DFT results

| crystal | case | method | remark | result |
|---|---|---|---|---|
| C/D0_23-ZrAl3(110) (Al-terminated), with C as atoms | supercell area of 1.47 nm² | rev-vdW-DF2 | the surface itself rearranges; at best metastable in rev-vdW-DF2; lies above a mixture of thinner and denser layers in rev-vdW-DF2; may be far too high, as forms that rebuild the surface were set aside | work function at a coverage of 8.2 per nm² 4.03 eV; mean atoms-in-molecules (Bader) net charge per adsorbate at 8.2 per square nanometre -2.75 e |
| a single S adatom on monolayer 1T-PtS2 | - | transition-state theory on rev-vdW-DF2 | the same calculation in r2SCAN+rVV10 missed its lab check on barriers; the prefactor is assumed, and may be tenfold off | hopping rate per path in the easiest direction at 25 °C 1.1e-09 s⁻¹; hopping rate per path in the easiest direction at 100 °C 3.2e-05 s⁻¹; hopping rate per path in the easiest direction at 250 °C 4.4 s⁻¹; hopping rate per path in the easiest direction at 400 °C 3200 s⁻¹ |
| cubic zinc sulfide | interstitial Au (Au(i)), in the lowest-energy configuration along its migration path | r²SCAN | not checked against measurements | lowest principal value of the force dipole tensor at defect charge q = +1, Fermi level at the top of the valence band (positive when it dilates the crystal) 12.1 eV; elastic dipole tensor, middle principal component, q = +1, E_F at VBM, positive if the defect expands the lattice 14.5 eV; largest principal elastic dipole component, q = +1, Fermi level referenced to and set at the VBM (positive sign for lattice dilation) 16.9 eV |
| amorphous SrTiO3 | reaction Sr-O + NH3 → Sr-NH2 + H-O of one molecule with one Sr-O bond, at one 2.41 Å bond picked for a low transition state, with the attacked Sr bonded to 7 O, and the leaving O to 2 Ti and 1 Sr at angles of 106° and 159° to the bond | r2SCAN+rVV10 | a learned potential made the glass | calculated Γ-point band gap of the cell before the molecule is introduced 3.64 eV; calculated supercell band gap at Γ with the unreacted molecule nearby 3.55 eV |